Calculations on a Sb atom (in a molecule with no bond to the surface; bonded to 3 O) of intact adsorbed Sb(OEt)3 on α-cristobalite SiO2(101) with 4.9 single silanols per nm² (coverage 0.61 per nm²) with PBEsol ΔSCF on r2SCAN+rVV10 geometries (remark: its lab check passed, but had no case like this; its calibration, in a metal, may not carry over; less sure, as electrons probably drifted into a level that the hole pulls down) yield a Sb 3d5/2 core-level binding energy (CLBE, from the surface's pre-adsorption vacuum level, aligned to one measured peak) of 535.85 eV.